First-principles data

Within r²SCAN on r²SCAN+rVV10 geometries, intact adsorbed XeF2 on fluorinated monoclinic HfO2(-111), with 18.3 F per nm² (coverage 0.76 per nm²) (remark: the surface is metastable, as it has a lower form; a bond of the surface opens) is found to have a ΔE_vac (adsorbate-covered minus adsorbate-free surface) of -0.61 eV.
Within r²SCAN on r²SCAN+rVV10 geometries, reacted O3 (split into O (on Ge) and O2 (on Ge)) on Ge(100)-(2×1) with every dimer capped by one OH and one H, the OH groups aligned on one side of the row (adsorption density 0.78 nm⁻²) (remark: other products may be lower) is found to have a ΔE_vac (adsorbate-covered minus adsorbate-free surface) of 0.26 eV.
Within r²SCAN on r²SCAN+rVV10 geometries, intact adsorbed HfCl4 on hydroxylated α-Al2O3(0001), with 5.1 terminal OH and 5.1 bridging OH per nm² (coverage 0.73 per nm²) (remark: a bond of the surface opens) is found to have a ΔE_vac (adsorbate-covered minus adsorbate-free surface) of 0.10 eV.
Adsorbed atomic S on α-quartz SiO2(0001) surface at a geminal hydroxyl coverage of 9.7 nm⁻² (adsorption density 0.70 nm⁻²) was studied in r²SCAN on r²SCAN+rVV10 geometries (remark: at best metastable, as a reacted form is lower), where its ΔE_vac (adsorbate-covered minus adsorbate-free surface) equals 0.37 eV.